DFT results

Compound  Symmetry  Theory  Reflectance at 450 nm [%]  Reflectance at 550 nm [%]  Reflectance at 633 nm [%]  Reflectance at 650 nm [%]
tetragonal calcium lanthanum bismuth oxide CaLaBiO  P4/nmm  r2SCAN+rVV10  42  34  30  30
orthorhombic intermetallic TiNb2Ir5  Pbam  r2SCAN  59  57  57  57
La3Mg3Ir2Pd  P-62m  r2SCAN  53  52  54  54
monoclinic intermetallic YCoAl11  C2/m  r2SCAN  70  70  72  72
W3Ga  Pm-3n  r2SCAN  55  57  58  59
tetragonal intermetallic Ta4Nb4Rh  I4/mmm  r2SCAN  56  61  66  67
orthorhombic Ni2YAsN  Cmcm  r2SCAN  36  38  48  50
tetragonal intermetallic CrMnCo2  I4/mmm  r2SCAN  62  59  59  59
cubic strontium lanthanum manganese oxide SrLa3Mn4O12  Im-3m  r2SCAN+U  5  18  23  24
Y3Cu4P4O2  I4/mmm  r2SCAN  47  39  35  35
orthorhombic intermetallic FeCoGaAl  Pmmm  r2SCAN  42  45  50  51
tetragonal intermetallic Zr2CuIn  P4/mmm  r2SCAN  43  47  50  52
tetragonal intermetallic LiPd2Tl  I4/mmm  r2SCAN  49  61  64  64
Ba3Pd4Ge2  C2/m  r2SCAN  39  48  48  49
orthorhombic copper gallium sulfide Cu2GaS3  Imm2  r2SCAN  17  13  7  7
orthorhombic strontium iridium germanide Sr3Ir2Ge3  Cmcm  r2SCAN  38  43  45  45